Within MACE-MPA-0 (machine-learned potential), Mg6ZnAl (Cmmm) (Cmmm order) is found to have a ΔE_f of -0.01 eV per atom.
TaCrW2C3 (R3m) (at 12 GPa) was studied in PBEsol, where its density of electronic states g(E) within roughly 0.2 eV on either side of the Fermi level equals 0.516 states/eV per atom.